Computed values

ScMgHfAg (P4mm) / r2SCAN / CIELAB lightness L* 81 / CIELAB red-green coordinate a* 7 / CIELAB b* -2 / C* 7
BaZnInBi₂ (C2/m) / r²SCAN+rVV10 / ratio of absorption cross-section to particle volume for a small sphere suspended in water at wavelengths of 400 to 700 nm 12 μm²/μm³ / ratio of absorption cross-section to particle volume for a small sphere suspended in water at wavelengths of 700 to 1350 nm 3.9 μm²/μm³